Relaxed structures from a DFT study of interstitial Si at the C core of the Lomer edge dislocation in SiC (F-43m)

They can include metastable forms and reference structures, such as a clean host or a free molecule. Learned potentials proposed many of the starting structures, and made any amorphous part.

The defect in the dipole's cell (C280Si281, charge +1, net moment 1 μB), relaxed in r2SCAN:
561
Lattice="15.3561 -15.482 -1.5404 15.3562 15.482 1.5401 0 0 12.3218" pbc="T T T"
Si 15.337 -13.816 0.001
C 13.936 -12.651 0.001
C 16.987 -12.721 0
Si 15.757 -9.394 0.003
Si 18.836 -9.433 0.001
Si 12.744 -9.326 0.003
Si 9.726 -9.232 -0.004
C 14.279 -8.27 0.002
C 17.317 -8.3 0.002
C 20.435 -8.337 0.001
C 8.187 -8.218 -0.002
C 11.266 -8.228 -0.002
Si 6.653 -5.177 0.001
Si 9.722 -5.177 0.001
Si 12.724 -5.085 0.002
Si 15.716 -4.996 0.003
Si 18.801 -4.949 0.003
Si 21.955 -4.855 -0.007
Si 25.132 -4.855 -0.007
C 8.187 -4.188 0.001
C 5.185 -4.071 0.001
C 11.189 -4.071 0.001
C 14.149 -3.915 0.002
C 17.193 -3.864 0.003
C 20.313 -3.786 0.002
C 26.774 -3.786 0.002
C 23.543 -3.643 -0.017
Si 7.041 -1.046 0.001
Si 9.334 -1.047 0.001
Si 4.195 -0.68 0.001
Si 12.18 -0.68 0.001
Si 1.155 -0.583 0.001
Si 15.219 -0.583 0.001
Si 18.311 -0.512 0.001
Si 28.776 -0.511 0.001
Si 21.489 -0.351 0.008
Si 25.598 -0.351 0.008
C 15.086 -14.904 1.54
Si 14.089 -11.563 1.54
Si 17.138 -11.627 1.54
C 18.771 -10.552 1.541
C 15.676 -10.488 1.54
C 12.683 -10.385 1.54
Si 8.187 -7.205 1.541
Si 11.266 -7.205 1.541
Si 14.285 -7.202 1.541
Si 17.323 -7.19 1.542
Si 20.435 -7.187 1.539
Si 23.543 -7.184 1.539
C 6.644 -6.194 1.541
C 9.73 -6.194 1.541
C 12.77 -6.133 1.541
C 15.781 -6.086 1.542
C 18.86 -6.068 1.542
C 21.989 -6.008 1.537
Si 8.187 -3.183 1.541
Si 5.256 -3.026 1.541
Si 11.118 -3.026 1.541
Si 14.026 -2.827 1.541
Si 17.075 -2.759 1.541
Si 20.234 -2.659 1.541
Si 26.853 -2.659 1.541
Si 23.543 -2.509 1.536
C 6.773 -2.055 1.541
C 9.601 -2.055 1.541
C 3.94 -1.763 1.54
C 12.434 -1.763 1.54
C 15.446 -1.671 1.54
C 18.536 -1.608 1.539
C 28.551 -1.608 1.539
C 21.749 -1.47 1.536
C 25.339 -1.47 1.536
Si 6.246 1.438 1.541
Si 10.129 1.437 1.541
Si 3.066 1.601 1.541
Si 13.308 1.6 1.541
Si 16.393 1.665 1.542
Si 19.413 1.761 1.544
Si 27.674 1.762 1.544
Si 22.25 2.073 1.54
Si 24.837 2.073 1.54
C 8.187 2.416 1.541
C 4.793 2.661 1.541
C 11.581 2.661 1.541
C 14.743 2.761 1.541
C 17.795 2.831 1.541
C 20.693 3.035 1.54
C 26.394 3.035 1.539
C 23.544 3.302 1.534
Si 6.625 5.961 1.541
Si 9.749 5.961 1.541
Si 12.895 6.048 1.542
Si 15.974 6.087 1.543
Si 18.987 6.156 1.543
Si 22.004 6.25 1.536
C 8.187 7.133 1.54
C 11.295 7.145 1.541
C 14.413 7.181 1.543
C 17.452 7.212 1.543
C 20.464 7.254 1.539
Si 19.006 10.397 1.542
Si 12.93 10.533 1.543
Si 16.015 10.486 1.543
C 14.538 11.618 1.543
C 17.582 11.567 1.542
Si 15.337 -13.817 3.079
C 13.936 -12.651 3.08
C 16.987 -12.721 3.08
Si 15.757 -9.394 3.078
Si 18.837 -9.432 3.079
Si 12.744 -9.326 3.078
Si 9.726 -9.232 3.085
C 14.279 -8.27 3.079
C 17.318 -8.3 3.079
C 20.437 -8.335 3.08
C 8.187 -8.219 3.084
C 11.266 -8.228 3.083
Si 6.652 -5.176 3.08
Si 9.723 -5.176 3.081
Si 12.727 -5.083 3.08
Si 15.722 -4.992 3.08
Si 18.81 -4.942 3.08
Si 21.962 -4.856 3.08
Si 25.125 -4.856 3.08
C 8.187 -4.188 3.081
C 5.183 -4.07 3.08
C 11.191 -4.07 3.08
C 14.153 -3.913 3.08
C 17.202 -3.859 3.081
C 20.326 -3.779 3.08
C 26.761 -3.78 3.081
C 23.543 -3.664 3.08
Si 7.04 -1.045 3.081
Si 9.335 -1.046 3.081
Si 4.189 -0.68 3.081
Si 12.185 -0.68 3.081
Si 1.144 -0.583 3.081
Si 15.231 -0.583 3.081
Si 18.332 -0.513 3.081
Si 28.755 -0.513 3.08
Si 21.53 -0.362 3.081
Si 25.557 -0.362 3.08
C 5.906 0.377 3.081
C 10.468 0.377 3.081
C 2.814 0.516 3.081
C 13.561 0.516 3.081
C 16.645 0.577 3.081
C 19.742 0.673 3.081
C 27.346 0.673 3.08
C 22.723 1.057 3.081
C 24.364 1.057 3.081
Si 8.187 3.588 3.081
Si 4.918 3.769 3.081
Si 11.457 3.769 3.081
Si 14.592 3.855 3.081
Si 17.642 3.918 3.081
Si 20.602 4.088 3.081
Si 26.485 4.088 3.081
Si 23.543 4.268 3.081
C 6.601 4.798 3.081
C 9.774 4.798 3.081
C 12.96 4.929 3.081
C 16.055 4.993 3.081
C 19.048 5.097 3.081
C 22.013 5.247 3.081
C 25.074 5.248 3.081
Si 11.296 8.295 3.08
Si 14.408 8.292 3.082
Si 17.446 8.28 3.082
Si 20.464 8.277 3.081
C 18.961 9.349 3.081
C 12.87 9.414 3.082
C 15.949 9.396 3.082
C 9.742 9.474 3.077
Si 14.655 12.723 3.081
Si 17.704 12.655 3.081
C 16.284 13.811 3.08
C 15.1 -14.901 4.623
Si 14.103 -11.556 4.614
Si 17.147 -11.624 4.618
C 18.776 -10.55 4.619
C 15.685 -10.484 4.617
C 12.694 -10.378 4.617
Si 8.187 -7.201 4.622
Si 11.269 -7.202 4.621
Si 14.285 -7.203 4.619
Si 17.323 -7.191 4.619
Si 20.435 -7.187 4.621
Si 23.543 -7.184 4.622
C 6.643 -6.192 4.621
C 9.732 -6.193 4.621
C 12.772 -6.131 4.62
C 15.781 -6.087 4.619
C 18.86 -6.069 4.619
C 21.989 -6.008 4.624
Si 8.187 -3.183 4.62
Si 5.256 -3.026 4.62
Si 11.118 -3.026 4.62
Si 14.026 -2.827 4.62
Si 17.076 -2.759 4.62
Si 20.234 -2.659 4.62
Si 26.853 -2.659 4.62
Si 23.543 -2.509 4.625
C 6.773 -2.055 4.62
C 9.601 -2.056 4.62
C 3.94 -1.763 4.621
C 12.434 -1.763 4.621
C 15.447 -1.671 4.621
C 18.536 -1.608 4.622
C 28.55 -1.608 4.622
C 21.749 -1.47 4.625
C 25.339 -1.47 4.625
Si 6.246 1.438 4.62
Si 10.129 1.437 4.62
Si 3.066 1.601 4.62
Si 13.308 1.6 4.62
Si 16.393 1.665 4.62
Si 19.413 1.761 4.617
Si 27.674 1.761 4.617
Si 22.25 2.073 4.621
Si 24.837 2.073 4.621
C 8.187 2.417 4.62
C 4.794 2.661 4.621
C 11.581 2.661 4.621
C 14.743 2.761 4.621
C 17.795 2.831 4.62
C 20.693 3.035 4.622
C 26.394 3.035 4.621
C 23.544 3.302 4.627
Si 6.626 5.962 4.62
Si 9.749 5.962 4.62
Si 12.894 6.049 4.62
Si 15.974 6.087 4.619
Si 18.987 6.156 4.618
Si 22.004 6.25 4.625
C 8.187 7.135 4.62
C 11.293 7.147 4.62
C 14.412 7.181 4.62
C 17.451 7.211 4.619
C 20.464 7.254 4.623
Si 19.004 10.399 4.62
Si 12.921 10.54 4.621
Si 16.009 10.49 4.621
C 14.529 11.623 4.621
C 17.577 11.569 4.621
Si 15.374 -13.808 6.158
C 17.008 -12.715 6.159
C 13.974 -12.637 6.156
Si 15.76 -9.394 6.159
Si 18.838 -9.433 6.16
Si 12.746 -9.326 6.159
Si 9.73 -9.226 6.164
C 14.281 -8.27 6.16
C 17.319 -8.3 6.159
C 20.437 -8.337 6.16
C 8.187 -8.216 6.162
C 11.27 -8.225 6.161
Si 6.652 -5.175 6.16
Si 9.722 -5.175 6.16
Si 12.725 -5.084 6.16
Si 15.716 -4.996 6.158
Si 18.801 -4.95 6.158
Si 21.955 -4.855 6.168
Si 25.132 -4.855 6.168
C 8.187 -4.188 6.16
C 5.184 -4.07 6.16
C 11.19 -4.07 6.16
C 14.15 -3.915 6.16
C 17.193 -3.864 6.158
C 20.313 -3.786 6.159
C 26.774 -3.786 6.159
C 23.543 -3.644 6.178
Si 7.041 -1.046 6.161
Si 9.334 -1.047 6.161
Si 4.195 -0.68 6.161
Si 12.18 -0.68 6.161
Si 1.155 -0.583 6.161
Si 15.219 -0.583 6.161
Si 18.311 -0.512 6.16
Si 28.776 -0.512 6.16
Si 21.489 -0.351 6.153
Si 25.598 -0.351 6.153
C 5.91 0.378 6.161
C 10.464 0.378 6.161
C 2.822 0.518 6.162
C 13.553 0.518 6.162
C 16.631 0.581 6.163
C 19.718 0.683 6.163
C 27.369 0.683 6.163
C 22.717 1.049 6.174
C 24.369 1.049 6.174
Si 8.187 3.589 6.16
Si 4.922 3.77 6.16
Si 11.452 3.77 6.16
Si 14.584 3.858 6.158
Si 17.627 3.926 6.155
Si 20.585 4.095 6.156
Si 26.502 4.095 6.156
Si 23.544 4.249 6.179
C 6.603 4.799 6.16
C 9.772 4.799 6.16
C 12.955 4.931 6.159
C 16.046 4.998 6.158
C 19.036 5.104 6.157
C 22.014 5.237 6.171
C 25.073 5.237 6.171
Si 11.296 8.294 6.162
Si 14.408 8.291 6.159
Si 17.446 8.279 6.159
Si 20.462 8.28 6.161
C 12.87 9.413 6.159
C 15.949 9.395 6.159
C 18.959 9.35 6.16
C 9.742 9.474 6.164
Si 14.655 12.723 6.16
Si 17.704 12.655 6.16
C 16.284 13.811 6.161
C 15.185 -14.893 7.701
Si 14.109 -11.553 7.701
Si 17.151 -11.622 7.701
C 15.689 -10.483 7.701
C 18.778 -10.55 7.701
C 12.697 -10.379 7.701
Si 8.187 -7.2 7.701
Si 11.269 -7.202 7.701
Si 14.284 -7.204 7.701
Si 17.321 -7.192 7.7
Si 20.431 -7.192 7.701
Si 23.543 -7.189 7.702
C 6.643 -6.192 7.701
C 9.732 -6.192 7.701
C 12.772 -6.131 7.701
C 15.78 -6.087 7.7
C 18.857 -6.071 7.7
C 21.985 -6.014 7.702
Si 8.187 -3.185 7.701
Si 5.26 -3.028 7.7
Si 11.114 -3.028 7.7
Si 14.013 -2.831 7.7
Si 17.047 -2.77 7.697
Si 20.18 -2.681 7.696
Si 26.907 -2.681 7.696
Si 23.543 -2.5 7.745
C 6.775 -2.056 7.7
C 9.599 -2.057 7.7
C 3.949 -1.762 7.702
C 12.425 -1.762 7.701
C 15.425 -1.671 7.702
C 18.488 -1.608 7.704
C 28.599 -1.608 7.704
C 21.619 -1.432 7.713
C 25.468 -1.431 7.713
Si 6.255 1.439 7.7
Si 10.12 1.439 7.7
Si 3.085 1.604 7.7
Si 13.29 1.603 7.7
Si 16.357 1.673 7.698
Si 19.348 1.783 7.689
Si 27.739 1.783 7.689
Si 22.19 2.08 7.683
Si 24.898 2.08 7.683
C 8.187 2.416 7.7
C 4.803 2.663 7.7
C 11.571 2.663 7.7
C 14.723 2.767 7.7
C 17.757 2.845 7.696
C 20.65 3.047 7.692
C 26.437 3.048 7.692
C 23.544 3.251 7.736
Si 6.626 5.961 7.701
Si 9.748 5.961 7.701
Si 12.893 6.049 7.7
Si 15.971 6.088 7.699
Si 18.984 6.156 7.699
Si 22.001 6.255 7.704
C 8.187 7.133 7.701
C 11.294 7.145 7.701
C 14.411 7.182 7.7
C 17.449 7.212 7.7
C 20.461 7.257 7.702
Si 19.005 10.398 7.7
Si 12.93 10.532 7.698
Si 16.015 10.485 7.699
C 14.537 11.618 7.698
C 17.581 11.567 7.7
Si 15.374 -13.808 9.245
C 17.008 -12.715 9.243
C 13.974 -12.636 9.247
Si 15.759 -9.394 9.243
Si 18.837 -9.433 9.242
Si 12.746 -9.326 9.243
Si 9.73 -9.226 9.239
C 14.281 -8.27 9.242
C 17.319 -8.3 9.242
C 20.436 -8.338 9.242
C 8.187 -8.216 9.24
C 11.27 -8.225 9.241
Si 6.653 -5.176 9.242
Si 9.722 -5.176 9.242
Si 12.723 -5.085 9.242
Si 15.712 -4.998 9.242
Si 18.795 -4.953 9.242
Si 21.947 -4.867 9.242
Si 25.139 -4.867 9.242
C 8.187 -4.188 9.241
C 5.186 -4.07 9.242
C 11.189 -4.07 9.242
C 14.146 -3.915 9.242
C 17.188 -3.865 9.242
C 20.306 -3.789 9.241
C 26.781 -3.789 9.241
C 23.543 -3.674 9.241
Si 9.331 -1.05 9.242
Si 7.044 -1.05 9.242
Si 4.215 -0.68 9.242
Si 12.159 -0.681 9.242
Si 1.212 -0.584 9.242
Si 15.163 -0.584 9.242
Si 18.158 -0.52 9.241
Si 28.929 -0.519 9.241
Si 21.062 -0.357 9.241
Si 26.025 -0.357 9.241
Si 23.544 -0.057 9.242
C 5.922 0.379 9.242
C 10.452 0.379 9.242
C 2.853 0.52 9.242
C 13.521 0.52 9.242
C 16.546 0.589 9.242
C 19.477 0.7 9.241
C 27.61 0.701 9.241
C 22.174 1.052 9.242
C 24.914 1.053 9.242
Si 8.187 3.588 9.242
Si 4.924 3.77 9.241
Si 11.45 3.77 9.242
Si 14.579 3.859 9.241
Si 17.622 3.928 9.241
Si 20.584 4.095 9.241
Si 26.503 4.095 9.241
Si 23.544 4.263 9.241
C 6.603 4.799 9.242
C 9.771 4.798 9.242
C 12.952 4.932 9.241
C 16.042 4.999 9.241
C 19.034 5.103 9.241
C 22.01 5.242 9.241
C 25.077 5.242 9.241
Si 11.299 8.29 9.241
Si 14.41 8.289 9.241
Si 17.446 8.278 9.241
Si 20.461 8.28 9.241
C 12.873 9.411 9.24
C 15.951 9.395 9.24
C 18.959 9.351 9.241
C 9.746 9.468 9.243
Si 14.684 12.712 9.237
Si 17.717 12.651 9.24
C 16.306 13.811 9.242
Si 23.543 -2.5 10.738
C 23.544 3.251 10.747
C 15.1 -14.901 10.78
Si 14.103 -11.555 10.788
Si 17.146 -11.624 10.784
C 18.775 -10.551 10.783
C 15.685 -10.483 10.785
C 12.694 -10.378 10.786
Si 8.187 -7.202 10.781
Si 11.268 -7.203 10.782
Si 14.283 -7.204 10.783
Si 17.32 -7.192 10.783
Si 20.431 -7.192 10.782
Si 23.543 -7.189 10.781
C 6.643 -6.193 10.782
C 9.731 -6.193 10.782
C 12.771 -6.132 10.782
C 15.779 -6.087 10.783
C 18.857 -6.071 10.783
C 21.985 -6.014 10.781
Si 8.187 -3.185 10.783
Si 5.261 -3.028 10.783
Si 11.114 -3.029 10.783
Si 14.013 -2.831 10.783
Si 17.047 -2.77 10.786
Si 20.18 -2.681 10.786
Si 26.907 -2.681 10.786
C 6.775 -2.056 10.783
C 9.599 -2.057 10.783
C 3.949 -1.762 10.782
C 12.425 -1.762 10.782
C 15.424 -1.672 10.781
C 18.488 -1.608 10.779
C 28.599 -1.608 10.779
C 21.619 -1.432 10.77
C 25.468 -1.431 10.769
Si 6.255 1.439 10.783
Si 10.12 1.438 10.783
Si 3.085 1.604 10.783
Si 13.29 1.604 10.783
Si 16.357 1.674 10.785
Si 19.348 1.783 10.794
Si 27.739 1.783 10.794
Si 22.19 2.08 10.8
Si 24.898 2.081 10.8
C 8.187 2.416 10.783
C 4.803 2.663 10.782
C 11.572 2.663 10.783
C 14.723 2.767 10.783
C 17.757 2.845 10.787
C 20.65 3.048 10.791
C 26.437 3.048 10.791
Si 6.626 5.96 10.782
Si 9.749 5.96 10.782
Si 12.894 6.048 10.783
Si 15.972 6.088 10.783
Si 18.984 6.156 10.783
Si 22.001 6.255 10.779
C 8.187 7.132 10.782
C 11.295 7.144 10.782
C 14.412 7.181 10.782
C 17.45 7.212 10.782
C 20.461 7.257 10.781
Si 19.007 10.397 10.782
Si 12.936 10.529 10.782
Si 16.018 10.484 10.782
C 14.543 11.617 10.782
C 17.584 11.567 10.782
C 5.91 0.378 12.322
C 10.464 0.378 12.322
C 2.821 0.518 12.322
C 13.553 0.518 12.322
C 16.631 0.581 12.32
C 19.718 0.683 12.32
C 27.369 0.683 12.32
C 22.717 1.049 12.309
C 24.369 1.049 12.309
Si 8.187 3.588 12.323
Si 4.921 3.77 12.323
Si 11.453 3.769 12.323
Si 14.584 3.858 12.325
Si 17.627 3.926 12.328
Si 20.585 4.095 12.327
Si 26.502 4.096 12.327
Si 23.544 4.25 12.304
C 6.602 4.798 12.323
C 9.772 4.798 12.323
C 12.955 4.931 12.324
C 16.046 4.998 12.325
C 19.036 5.104 12.326
C 22.014 5.237 12.312
C 25.073 5.238 12.312
Si 11.3 8.29 12.323
Si 14.411 8.289 12.324
Si 17.447 8.278 12.324
Si 20.462 8.279 12.322
C 12.874 9.411 12.324
C 15.951 9.395 12.323
C 18.96 9.35 12.323
C 9.746 9.468 12.321
Si 14.684 12.712 12.326
Si 17.718 12.651 12.324
C 16.306 13.811 12.322
